Simulation summary

HSE06 predicts that orthorhombic YRuH$_{5}$ in Immm, no. 71 has a calculated electronic band gap of 1.2 eV.